Computed values

orthorhombic palladium disulfide, 2D sheet, 2-layer by rev-vdW-DF2 → electron affinity χ 4.7 eV